First-principles data

Formula & Symmetry & Functional & Result \\
\hline
CaRu2Sn2B & P4/mmm & DFT (r2SCAN) & ⟨V$_{Bader}$⟩(Ca) 14.4 Å³; ⟨V$_{Bader}$⟩(Ru) 18.3 Å³; ⟨V$_{Bader}$⟩(Sn) 24.6 Å³; ⟨V$_{Bader}$⟩(B) 10.3 Å³ \\
C$_{7}$H$_{7}$N$_{5}$S & C2/c & r2SCAN+rVV10 & ⟨V$_{Bader}$⟩(C) 9.2 Å³; ⟨V$_{Bader}$⟩(H) 5.1 Å³; ⟨V$_{Bader}$⟩(N) 13.4 Å³; ⟨V$_{Bader}$⟩(S) 31.2 Å³ \\
ZrCu4Ga & F-43m & DFT (r2SCAN) & ⟨V$_{Bader}$⟩(Zr) 14.1 Å³; ⟨V$_{Bader}$⟩(Cu) 13.0 Å³; ⟨V$_{Bader}$⟩(Ga) 16.3 Å³ \\
Gd3BiRh4O14 & R-3m & DFT (r2SCAN) & ⟨V$_{Bader}$⟩(Gd) 13.9 Å³; ⟨V$_{Bader}$⟩(Bi) 15.6 Å³; ⟨V$_{Bader}$⟩(Rh) 11.3 Å³; ⟨V$_{Bader}$⟩(O) 11.6 Å³ \\
SrZnIn$_{3}$ & I4mm & DFT (r2SCAN) & ⟨V$_{Bader}$⟩(Sr) 21.3 Å³; ⟨V$_{Bader}$⟩(Zn) 21.7 Å³; ⟨V$_{Bader}$⟩(In) 28.8 Å³ \\
Sr$_{11}$In$_{7}$ & Fm-3m & DFT (r2SCAN) & ⟨V$_{Bader}$⟩(Sr) 27.2 Å³; ⟨V$_{Bader}$⟩(In) 58.2 Å³ \\
Y$_{2}$MgNi$_{4}$Ga$_{3}$ & P-4m2 & DFT (r2SCAN) & ⟨V$_{Bader}$⟩(Y) 15.6 Å³; ⟨V$_{Bader}$⟩(Mg) 5.9 Å³; ⟨V$_{Bader}$⟩(Ni) 18.4 Å³; ⟨V$_{Bader}$⟩(Ga) 18.0 Å³ \\
KBiP2Se6 & P21 & r2SCAN+rVV10 & ⟨V$_{Bader}$⟩(K) 21.2 Å³; ⟨V$_{Bader}$⟩(Bi) 23.8 Å³; ⟨V$_{Bader}$⟩(P) 15.0 Å³; ⟨V$_{Bader}$⟩(Se) 32.5 Å³ \\